{"compound": "CrGe2", "space_group": "P6222", "method": "LAK", "hole effective mass (harmonic mean over directions) [mₑ]": 1.594}
{"compound": "La3Au2Pb4", "space_group": "C2/m", "method": "DFT-PBEsol", "lowest optical-branch frequency at the BZ center (negative for an imaginary mode) [cm^-1]": 27.18}
{"compound": "Zr4HfSiN2", "space_group": "P-6m2", "system": "-1.2% biaxial strain in the (0001) plane", "method": "r2SCAN+SOC", "V/N [Å^3/atom]": 16.4}
{"compound": "Hf2Sn3S6Se4", "space_group": "P3m1", "method": "HSE06+D3", "average electron effective mass [mₑ]": 0.52}
{"compound": "Pb4SSe2Te", "space_group": "R3m", "system": "R3m order with 30% unlike pairs", "method": "GFN1-xTB (tight binding)", "V/N [Å^3/atom]": 26.3}
{"compound": "Br (bromine)", "space_group": "Cmce", "method": "r2SCANh", "theoretical energy band gap [eV]": 2.68}
{"compound": "Y5ScSb6", "space_group": "C2/m", "system": "+0.75% biaxial strain in the (001) plane", "method": "DFT-PBEsol", "electronic DOS in a window of about ±0.4 eV centered on the Fermi energy [states/eV per atom]": 0.178, "strain energy E_s [meV atom⁻¹]": 0.846, "direction-averaged in-plane stress σ_ip (positive for tension) [GPa]": 0.657}
{"compound": "Sc4AuAg2In", "space_group": "R-3m", "method": "r2SCAN+SOC", "E_f [eV per atom]": -0.54}
{"compound": "TiNbSb", "space_group": "P4/nmm", "method": "DFT-r2SCAN", "V/N [Å^3/atom]": 18.6}
{"compound": "Mg3HfTi2Ag6", "space_group": "Cmmm", "system": "+1% uniaxial strain along [100]", "method": "DFT-PBEsol", "V/N [Å^3/atom]": 17.6}
{"compound": "TaAu3", "space_group": "Fm-3m", "method": "r2SCAN+SOC", "electronic DOS in a window of about ±0.2 eV centered on the Fermi energy [states/eV per atom]": 0.381, "Fermi-surface average of v_F [10⁵ m/s]": 6.099}
{"compound": "HfTe2 (hafnium ditelluride)", "space_group": "P63mc", "method": "MACE-MPA-0 (machine-learned potential)", "remark": "doubtful: it includes the strain energy of another functional's geometry", "E_f [eV per atom]": -0.85}
{"compound": "Nb2NiAl3", "space_group": "R-3m", "method": "DFT-HSE06", "bulk modulus [GPa]": 171}
{"compound": "Ti3CrCN", "space_group": "Amm2", "system": "spins parallel", "method": "DFT-PBEsol", "magnetic moment [μ_B/atom]": 0.06}
{"compound": "MgCoSn", "space_group": "P4/nmm", "method": "PBEsol+DMFT", "largest long-lived d-shell local moment in the paramagnetic state [μB]": 0.255, "largest unscreened (instantaneous) d-shell local moment [μB]": 1.371, "quasiparticle mass renormalisation": 1.423}
{"compound": "LaY2Co4Ga2", "space_group": "C2/m", "system": "+2.25% uniaxial strain along [001]", "method": "DFT-r2SCAN", "V/N [Å^3/atom]": 18.9}